Calculated properties

With r2SCAN meta-GGA, we obtain for Sc2ZrNi4Ge2Si2 [Immm] a Sc 3d orbital occupancy per atom of 2.0, a Sc 3d-band center vs. EF (occupied states) of -2.32 eV, a Zr 4d orbital occupancy per atom of 3.2, a Zr 4d-band center vs. EF (occupied states) of -2.37 eV, a Ni 3d orbital occupancy per atom of 8.9 and a Ni 3d-band center vs. EF (occupied states) of -2.14 eV.
Calculations on orthorhombic perovskite zinc metagermanate with r2SCAN meta-GGA yield an O 2p orbital occupancy per atom of 5.1 and a band center ε_2p − E_VBM of occupied O states of -2.80 eV.
Calculations on LaPt2Al2 [P4/nmm] with r2SCAN meta-GGA yield an Al 3p orbital occupancy per atom of 2.1 and an Al 3p-band center vs. EF (occupied states) of -3.25 eV.
Calculations on CaCu2AgAl2 [Cmmm] with r2SCAN meta-GGA yield a Cu 3d orbital occupancy per atom of 9.7, a Cu 3d-band center vs. EF (occupied states) of -3.41 eV, an Ag 4d orbital occupancy per atom of 9.8, an Ag 4d-band center vs. EF (occupied states) of -5.48 eV, an Al 3p orbital occupancy per atom of 2.8 and an Al 3p-band center vs. EF (occupied states) of -3.16 eV.
With r2SCAN meta-GGA, we obtain for Y2Ag3Au2 [Cmmm] an Y 4d orbital occupancy per atom of 2.1, an Y 4d-band center vs. EF (occupied states) of -2.85 eV, an Ag 4d orbital occupancy per atom of 9.8, an Ag 4d-band center vs. EF (occupied states) of -4.94 eV, an Au 5d orbital occupancy per atom of 9.6 and an Au 5d-band center vs. EF (occupied states) of -5.33 eV.
Calculations on CrGa2 [P4/mmm] with r2SCAN meta-GGA yield a Cr 3d orbital occupancy per atom of 5.2, a Cr 3d-band center vs. EF (occupied states) of -2.70 eV, a Ga 4s orbital occupancy per atom of 1.1, a Ga 4s-band center vs. EF (occupied states) of -7.04 eV, a Ga 4p orbital occupancy per atom of 2.1 and a Ga 4p-band center vs. EF (occupied states) of -3.80 eV.
Calculations on NaMoP2O7 [P2_1/c] with r2SCAN+U yield a Mo 4d orbital occupancy per atom of 4.0, a band center ε_4d − E_VBM of occupied Mo states of -2.53 eV, a P 3p orbital occupancy per atom of 1.1, a band center ε_3p − E_VBM of occupied P states of -6.60 eV, an O 2p orbital occupancy per atom of 5.0 and a band center ε_2p − E_VBM of occupied O states of -4.28 eV.
Calculations on Pd6PtIn2 [Fmmm] with r2SCAN meta-GGA yield an In 5p orbital occupancy per atom of 2.0 and an In 5p-band center vs. EF (occupied states) of -3.97 eV.
Calculations on CeGaSe2 [P2_1/m] with r2SCAN meta-GGA yield a Se 4p orbital occupancy per atom of 4.5 and a band center ε_4p − E_VBM of occupied Se states of -3.03 eV.
With r2SCAN meta-GGA, we obtain for Hf2InB2 [Cmmm] a B 2p orbital occupancy per atom of 2.5 and a B 2p-band center vs. EF (occupied states) of -4.53 eV.
With r2SCAN+U, we obtain for MgV2O4 [Cm] a V 3d orbital occupancy per atom of 3.1, a band center ε_3d − E_VBM of occupied V states of -2.58 eV, an O 2p orbital occupancy per atom of 5.2 and a band center ε_2p − E_VBM of occupied O states of -4.54 eV.
Calculations on Ce2CoRu3 [R-3m] with r2SCAN meta-GGA yield a Ce 5d orbital occupancy per atom of 2.5, a Ce 5d-band center vs. EF (occupied states) of -2.57 eV, a Ce 4f orbital occupancy per atom of 1.1, a Ce 4f-band center vs. EF (occupied states) of -1.02 eV, a Co 3d orbital occupancy per atom of 7.6 and a Co 3d-band center vs. EF (occupied states) of -2.81 eV.